First-principles data

Mo2TiN (space group P4/nmm, tetragonal) / PET-OMAD-S (machine-learned potential) / formation enthalpy: -0.90 eV/atom
GeHf2SiSb2 (space group P-4m2, tetragonal), using the GeNb2SiSb2 cell parameters / r2SCAN meta-GGA / phonon-induced electrical resistivity parallel to the basal plane at 300 K: 12.23 micro-ohm cm / c-axis ρe-ph at 300 K: 41.70 micro-ohm cm / λ: 0.299 / 300 K electron mean free path: 11.70 nm
CrTi5 (space group P4/mmm, tetragonal) / r2SCAN+rVV10 / formation enthalpy: 0.12 eV/atom
SiGe (space group P3m1), +4.5% biaxial strain in the (0001) plane, other dimensions held / Tersoff (force field) / lowest zone-center optical phonon frequency (negative if imaginary): 67.32 cm⁻¹
In3HfY2 (space group P4/mmm, tetragonal) / GGA-PBEsol / average volume per atom: 23.6 Å³/atom
IrRbK2H6 (space group Fm-3m, cubic) / r2SCAN meta-GGA / calculated band gap: 3.78 eV
AuAg2LiNa2C6 (space group C2, monoclinic) / r2SCAN meta-GGA / average volume per atom: 19.6 Å³/atom
black phosphorus (P) / r2SCAN+D3(BJ) / density of states within about 0.4 eV of the Fermi energy: 0.042 states/eV per atom